{"formula": "a 6-atom Pd cluster on bare Si(100), with buckled dimers (p(2×2))", "case": "lowest heaped or upright form", "xc": "r2SCAN+rVV10", "d_min(Pd-Pd) in the cluster [angstrom]": 2.68, "closest contact with a surface Si atom [angstrom]": 2.26, "total Bader charge of the cluster [e]": -2.68, "cluster-projected net spin moment, Hirshfeld scheme [μ_B]": 0.0, "metal–support adhesion energy of the whole cluster, with the free cluster held in its adsorbed shape (positive if bound) [eV]": 17.86}